Calculated properties

Crystal & Space group & Theory & Result \\
\hline
B2 ScIr & - & DFT-r2SCAN & avg. Bader vol. (Sc) 9.4 Å3; avg. Bader vol. (Ir) 23.7 Å3 \\
Ca$_3$SbO$_6$ & #12 & DFT-r2SCAN & avg. Bader vol. (Ca) 12.2 Å3; avg. Bader vol. (Sb) 8.8 Å3; avg. Bader vol. (O) 15.2 Å3 \\
Ca$_3$Al$_2$TiO$_8$ & #4 & DFT-r2SCAN & avg. Bader vol. (Ca) 11.3 Å3; avg. Bader vol. (Al) 3.4 Å3; avg. Bader vol. (Ti) 6.7 Å3; avg. Bader vol. (O) 13.8 Å3 \\
Y$_2$ScGe$_2$ & #127 & DFT-r2SCAN & avg. Bader vol. (Y) 17.4 Å3; avg. Bader vol. (Sc) 19.0 Å3; avg. Bader vol. (Ge) 30.4 Å3 \\
Sr$_3$CaTa$_2$O$_9$ & #14 & DFT-r2SCAN & avg. Bader vol. (Sr) 16.4 Å3; avg. Bader vol. (Ca) 10.8 Å3; avg. Bader vol. (Ta) 9.1 Å3; avg. Bader vol. (O) 14.2 Å3 \\
BaHgSiSe$_4$ & #40 & r2SCAN+rVV10 & avg. Bader vol. (Ba) 27.8 Å3; avg. Bader vol. (Hg) 26.0 Å3; avg. Bader vol. (Si) 8.2 Å3; avg. Bader vol. (Se) 35.1 Å3 \\
WIr2Zn2 & Cmmm & DFT-r2SCAN & avg. Bader vol. (W) 12.5 Å3; avg. Bader vol. (Ir) 17.4 Å3; avg. Bader vol. (Zn) 13.6 Å3 \\
TiMoP$_2$ & #164 & DFT-r2SCAN & avg. Bader vol. (Ti) 9.6 Å3; avg. Bader vol. (Mo) 13.5 Å3; avg. Bader vol. (P) 18.0 Å3 \\
Ca$_5$GaGe$_2$ & #140 & DFT-r2SCAN & avg. Bader vol. (Ca) 17.0 Å3; avg. Bader vol. (Ga) 61.4 Å3; avg. Bader vol. (Ge) 39.5 Å3 \\
silicon diphosphate & #205 & DFT-r2SCAN & avg. Bader vol. (Si) 2.4 Å3; avg. Bader vol. (P) 2.6 Å3; avg. Bader vol. (O) 15.0 Å3 \\
Cu$_3$(PO$_4$)F$_3$ & #146 & r2SCAN+U & avg. Bader vol. (Cu) 12.1 Å3; avg. Bader vol. (P) 2.7 Å3; avg. Bader vol. (O) 15.1 Å3; avg. Bader vol. (F) 15.0 Å3 \\
Ba$_2$Zr$_3$S$_8$ & #12 & r2SCAN+rVV10 & avg. Bader vol. (Ba) 28.3 Å3; avg. Bader vol. (Zr) 12.6 Å3; avg. Bader vol. (S) 32.4 Å3 \\
Ca$_3$Cr$_2$Si$_4$O$_{14}$ & #15 & r2SCAN+U & avg. Bader vol. (Ca) 12.2 Å3; avg. Bader vol. (Cr) 7.8 Å3; avg. Bader vol. (Si) 2.8 Å3; avg. Bader vol. (O) 14.5 Å3 \\
Ba$_2$GdRuO$_6$ & #225 & DFT-r2SCAN & avg. Bader vol. (Ba) 22.9 Å3; avg. Bader vol. (Gd) 13.6 Å3; avg. Bader vol. (Ru) 9.6 Å3; avg. Bader vol. (O) 13.3 Å3 \\
NaBr·H$_2$O & #51 & r2SCAN+rVV10 & avg. Bader vol. (Na) 9.1 Å3; avg. Bader vol. (O) 20.4 Å3; avg. Bader vol. (H) 2.5 Å3; avg. Bader vol. (Br) 42.7 Å3 \\
Y3Mg3RhZn2 & P-62m & DFT-r2SCAN & avg. Bader vol. (Y) 18.4 Å3; avg. Bader vol. (Mg) 8.5 Å3; avg. Bader vol. (Rh) 45.6 Å3; avg. Bader vol. (Zn) 36.7 Å3 \\